{"formula": "TiPtRu2Si4", "sg": "Pm", "xc": "r2SCAN meta-GGA", "D_calc [g/cm3]": 8.064, "nearest-neighbor distance averaged over all atoms [Å]": 2.426, "cell parameter a [Å]": 5.689, "cell length b [Å]": 3.112, "c-axis length [Å]": 6.484, "β (conventional cell) [degrees]": 90.42}
{"formula": "MnCo4Ge6", "sg": "I-42m", "xc": "SevenNet-l3i5 (machine-learned potential)", "elastic constant C44 [GPa]": 43.65, "ν_VRH": 0.339, "longitudinal wave velocity of the polycrystalline aggregate [km/s]": 4.938, "transverse wave speed cT in a polycrystalline solid [km/s]": 2.437, "θD^el [K]": 332.4}